We ran r²SCAN on trigonal YScInN₃ in P3m1 (shear strain of +1.5% between the [112̄0] and [11̄00] directions) and found that its strain energy Es is 1.135 meV/atom and its stress in shear is 1.860 GPa.
We ran PBE+D3(BJ) on trigonal ordered SnS₁.₅Se₀.₅ in P3m1 (-1.5% (112̄0) biaxial strain) and found that its strain energy Es is 2.689 meV/atom and its mean in-plane normal stress in the tension-positive convention is -1.229 GPa.
When 2H-SiC in P6₃mc (uniaxially strained by +2.4% along [11̄00]) is calculated with PBEsol+D3, the strain energy Es is 8.806 meV/atom and the uniaxial stress σ (positive in tension) is 11.23 GPa.
We ran SevenNet-0 (machine-learned potential) on ZrTiSi4 in Pmmn (+2% biaxial strain in the (010) plane) and found that its strain energy Es is 5.664 meV/atom and its mean in-plane normal stress in the tension-positive convention is 2.894 GPa.
When a two-dimensional structure of HfZrSe₂Te₂ (uniaxial ε = +6% along the shortest lattice translation) is calculated with PBE, the strain energy Es is 21.52 meV/atom and the uniaxial stress (tension positive) is 2.644 N/m.
We ran MACE-MPA-0 (machine-learned potential) on orthorhombic Ba₂TiSnO₆ in Pmm2 (+1.5% (001) biaxial strain) and found that its strain energy Es is 5.198 meV/atom and its mean in-plane normal stress in the tension-positive convention is 3.853 GPa.
When a two-dimensional structure of NbSeI₂ (strained +2.4% along both in-plane axes) is calculated with PBEsol, the strain energy Es is 8.143 meV/atom and the mean in-plane 2D stress (positive = tensile) is 1.145 N/m.
We ran PBEsol on sinoite (Si₂N₂O) (uniaxially strained by -1% along [001]) and found that its strain energy Es is 1.193 meV/atom and its uniaxial stress σ (positive in tension) is -2.978 GPa.